Calculated properties

compound	space group	case	method	calculated E_gap [eV]
Zr2InAl	Pmmm	(110) surface, 7.5 Å film	AM05	0.00